Computed values

compound & space group & theory & result & observed \\
\hline
NaLiCeS3 & P21/m & r²SCAN shifted to the HSE06 gap & refractive index at 589 nm (at 35° from a) 2.57; refractive index at 589 nm (along b) 2.90; refractive index at 589 nm (at 37° from c) 2.94 & - \\
RbPdIO$_6$ & P312 & r²SCAN shifted to the HSE06 gap & refractive index at 589 nm (across c) 2.24; refractive index at 589 nm (along c) 1.91 & - \\
Rb$_2$BeMnS$_4$ & Fddd & r²SCAN+rVV10 shifted to the HSE06 gap & refractive index at 589 nm (along a) 2.93; refractive index at 589 nm (along b) 1.82; refractive index at 589 nm (along c) 1.73 & - \\
Rb2Ag2SeS & Amm2 & r²SCAN+rVV10 shifted to the HSE06 gap & refractive index at 589 nm (along a) 2.46; refractive index at 589 nm (along b) 1.89; refractive index at 589 nm (along c) 2.26 & - \\
MgFeAlO$_4$ & P4$_1$22 & r²SCAN+U shifted to the HSE06 gap & refractive index at 589 nm (across c) 1.92; refractive index at 589 nm (along c) 1.91 & - \\
Cs$_2$CdBr$_3$Cl & Immm & r²SCAN+rVV10 shifted to the HSE06 gap & refractive index at 589 nm (along a) 1.78; refractive index at 589 nm (along b) 1.81; refractive index at 589 nm (along c) 1.82 & - \\
LiCa$_2$LaTe$_4$ & P2/m & r²SCAN+rVV10 shifted to the HSE06 gap & refractive index at 589 nm (at 46° from a) 2.86; refractive index at 589 nm (along b) 2.88; refractive index at 589 nm (at 27° from c) 2.94 & - \\
SrTeF$_6$ & C2/m & r²SCAN shifted to the HSE06 gap & refractive index at 589 nm (at 26° from a) 1.67; refractive index at 589 nm (along b) 1.68; refractive index at 589 nm (at 45° from c) 1.72 & - \\
NaPaGeO5 & C2/c & r²SCAN shifted to the HSE06 gap & refractive index at 589 nm (at 12° from a) 1.78; refractive index at 589 nm (along b) 1.79; refractive index at 589 nm (at 12° from c) 1.84 & - \\
C$_{10}$H$_{13}$Cl$_2$N$_3$O$_4$ & P$\bar{1}$ & r²SCAN+rVV10 shifted to the HSE06 gap & refractive index at 589 nm (at 41° from b) 1.57; refractive index at 589 nm (at 45° from a) 1.85; refractive index at 589 nm (at 46° from a) 1.92 & - \\
C$_5$H$_4$Br$_2$CuN & P2$_1$/c & r²SCAN+rVV10 shifted to the HSE06 gap & refractive index at 589 nm (along b) 1.80; refractive index at 589 nm (nearly perpendicular to the bc plane) 2.02; refractive index at 589 nm (at 4° from c) 2.12 & - \\
BaMgMoF$_7$ & P2$_1$/c & r²SCAN+U shifted to the HSE06 gap & refractive index at 589 nm (at 37° from a) 1.59; refractive index at 589 nm (at 40° from c) 1.60; refractive index at 589 nm (along b) 1.61 & - \\
Ca$_7$CoN$_6$ & Pbcn & r²SCAN shifted to the HSE06 gap & refractive index at 589 nm (along a) 2.92; refractive index at 589 nm (along b) 2.76; refractive index at 589 nm (along c) 2.85 & - \\
nickel disulfide & R$\bar{3}$m & r²SCAN+rVV10 shifted to the HSE06 gap & refractive index at 589 nm (across c) 4.54; refractive index at 589 nm (along c) 3.67 & - \\
KPbSCl & R3m & r²SCAN shifted to the HSE06 gap + spin-orbit coupling & refractive index at 589 nm (across c) 2.45; refractive index at 589 nm (along c) 2.22 & - \\
Na$_3$RhH$_4$ & Cmcm & r²SCAN shifted to the HSE06 gap & refractive index at 589 nm (along a) 1.59; refractive index at 589 nm (along b) 2.06; refractive index at 589 nm (along c) 2.08 & - \\
LiScNpS$_4$ & Imma & r²SCAN shifted to the HSE06 gap & refractive index at 589 nm (along a) 2.40; refractive index at 589 nm (along b) 2.51; refractive index at 589 nm (along c) 2.47 & - \\
Ca$_2$YNbO$_6$ & P2$_1$/c & r²SCAN shifted to the HSE06 gap & refractive index at 589 nm (at 54° from c) 2.04; refractive index at 589 nm (along b) 2.07; refractive index at 589 nm (at 19° from a) 2.07 & - \\
Y$_2$MgZrO$_6$ & P2$_1$/c & r²SCAN shifted to the HSE06 gap & refractive index at 589 nm (at 17° from c) 1.96; refractive index at 589 nm (along b) 2.00; refractive index at 589 nm (at 16° from a) 2.02 & - \\
CsHgAsO$_4$ & P$\bar{1}$ & r²SCAN shifted to the HSE06 gap & refractive index at 589 nm (at 35° from c) 1.75; refractive index at 589 nm (at 30° from b) 1.75; refractive index at 589 nm (at 24° from a) 1.88 & - \\
BaCa3(CO3)4 & R32 & r²SCAN shifted to the HSE06 gap & refractive index at 589 nm (across c) 1.68; refractive index at 589 nm (along c) 1.52 & - \\
Na$_2$ThGeSe$_4$ & P2/m & r²SCAN+rVV10 shifted to the HSE06 gap & refractive index at 589 nm (nearly perpendicular to the ab plane) 2.74; refractive index at 589 nm (along b) 3.16; refractive index at 589 nm (at 4° from a) 3.21 & - \\
LiTlSm$_2$S$_4$ & Cmcm & r²SCAN+rVV10 shifted to the HSE06 gap & refractive index at 589 nm (along a) 2.66; refractive index at 589 nm (along b) 2.65; refractive index at 589 nm (along c) 2.59 & - \\
WO(PO$_4$) & C2/c & r²SCAN+U shifted to the HSE06 gap & refractive index at 589 nm (perpendicular to the bc plane) 2.02; refractive index at 589 nm (along b) 2.06; refractive index at 589 nm (along c) 2.27 & - \\
Al$_2$AmSe$_4$ & Cccm & r²SCAN+rVV10 shifted to the HSE06 gap & refractive index at 589 nm (along a) 2.59; refractive index at 589 nm (along b) 2.55; refractive index at 589 nm (along c) 2.53 & - \\
Cs$_2$TaCl$_4$F$_2$ & C2/m & r²SCAN+rVV10 shifted to the HSE06 gap & refractive index at 589 nm (at 6° from a) 1.64; refractive index at 589 nm (along b) 1.74; refractive index at 589 nm (nearly perpendicular to the ab plane) 1.74 & - \\
KZnCO$_3$F & P$\bar{6}$c2, No. 188 & r²SCAN shifted to the HSE06 gap & refractive index at 589 nm (across c) 1.61; refractive index at 589 nm (along c) 1.49 & - \\
Cs$_2$GeSe$_3$ & C2/m & r²SCAN+rVV10 shifted to the HSE06 gap & refractive index at 589 nm (along b) 2.08; refractive index at 589 nm (at 14° from a) 2.22; refractive index at 589 nm (at 47° from c) 2.26 & - \\
lithium metasilicate & Cmc2$_1$ & r²SCAN shifted to the HSE06 gap & refractive index at 589 nm (along a) 1.60; refractive index at 589 nm (along b) 1.58; refractive index at 589 nm (along c) 1.59 & refractive index 1.591 (single crystal, at 589 nm, in the basal plane), refractive index 1.599 (at 589 nm, along c) \\
Cs3PrTm2Se6 & C2/m & r²SCAN+rVV10 shifted to the HSE06 gap & refractive index at 589 nm (perpendicular to the ab plane) 2.36; refractive index at 589 nm (along b) 2.46; refractive index at 589 nm (along a) 2.46 & - \\
NpCuCl₆ & No. 12 & r²SCAN+rVV10 shifted to the HSE06 gap & refractive index at 589 nm (along b) 2.00; refractive index at 589 nm (at 33° from a) 2.03; refractive index at 589 nm (at 54° from c) 2.34 & - \\
NaBS$_4$O$_{14}$ & P2$_1$/c & r²SCAN shifted to the HSE06 gap & refractive index at 589 nm (along b) 1.52; refractive index at 589 nm (at 15° from a) 1.53; refractive index at 589 nm (at 35° from c) 1.54 & - \\